First-principles data

DFT-PBEsol run on (10-11) Eu surface (P6₃/mmc, no. 194), 11.6 Å film finished: surface energy per unit area = 0.63 J/m^2
HSE06+D3(BJ) run on Ga₂InTe₃ (Cm, no. 8), isolated sheet, 1 layer finished: m_e* = 0.28 m_e
DFT (r2SCAN) run on Cu₂Ag₂Co₃ (R3m, no. 160), Ni(Cu) (site 2 of 2), 12.5% Ni finished: N(E) within ~0.4 eV of E_F = 0.630 states/eV per atom, spin polarization near E_F = -55.21 %, total spin magnetic moment of the cell = 22.9 Bohr magnetons, largest atomic spin magnetic moment = 2.033 Bohr magnetons
DFT (r2SCAN) run on (110) Ir₂TaMg surface (P4/mmm, no. 123), 6.3 Å film finished: electron work function = 4.73 eV
DFT (LDA) run on MoSr₄O₆ (R-3c, no. 167), In(Sr) (6-fold site), 1 in 16 finished: N(E) within ~0.4 eV of E_F = 0.340 states/eV per atom, spin polarization near E_F = 56.60 %, total spin magnetic moment of the cell = 8.799 Bohr magnetons, largest atomic spin magnetic moment = 1.671 Bohr magnetons
DFT (r2SCAN) run on (100) RuRb₂Cl₅Br surface (I4mm, no. 107), 7.0 Å film finished: ionization potential (IP) = 6.08 eV
DFT-PBEsol run on (100) V₂BiYO₈ surface (I-4m2, no. 119), 10.8 Å film finished: surface energy per unit area = 0.45 J/m^2
MACE-MPA-0 (machine-learned potential) run on CaSr₆Ba₂ (C2/m, no. 12) finished: B_0 = 13 GPa
DFT (LDA) run on (100) NiRh surface (I4₁/amd, no. 141), 5.4 Å film (remark: doubtful: it includes the strain energy of another functional's geometry) finished: surface energy per unit area = 2.94 J/m^2
DFT-PBEsol run on IrB, (11-20) slab, about 14 Å thick, with Ru for the outermost Ir finished: average nearest-neighbor distance = 2.141 Å, thickness d from the bottommost to the topmost atom = 11.68 Å, nearest-neighbour separation between a substitutional atom and the host film = 2.020 Å
rev-vdW-DF2 run on Al₄In₂N₅As (P3m1, no. 156), Ga(In) (site 1 of 2), 1 in 6 (remark: doubtful: it includes the strain energy of another functional's geometry) finished: ΔE_sub = -1.37 eV
hybrid DFT (HSE06) run on Zr₃O, (11-20) slab, about 11 Å thick, with Hf for the outermost Zr finished: electron work function = 3.42 eV